According to HSE06, on the structure from r²SCAN, of the electrons alone, at long wavelengths, gamma-tellurium dioxide has a birefringence in HSE06 of 0.106 and a refractive index in HSE06 of 2.081. As measured, TeO2 (phase not stated) has a refractive index of 2.35 (visible). As measured, TeO2 (tellurite, Pbca) has a size of the birefringence of 0.35 (single crystal, at 671 nm).
At the HSE06, on the structure from r²SCAN, of the electrons alone, at long wavelengths level, Li2Be2SbAs (P-4m2, tetragonal) shows a birefringence in HSE06 of 0.004 and a refractive index in HSE06 of 3.218.
According to HSE06, on the structure from r²SCAN, of the electrons alone, at long wavelengths, KBO2 (potassium metaborate) (R-3c, rhombohedral) has a birefringence in HSE06 of 0.102 and a refractive index in HSE06 of 1.506. As measured, KBO2 (R-3c) has a refractive index of 1.45 (at 589 nm, least principal value).
According to HSE06, on the structure from r²SCAN, of the electrons alone, at long wavelengths, RbC2O2 (C2/m, monoclinic) has a birefringence in HSE06 of 0.302 and a refractive index in HSE06 of 1.603.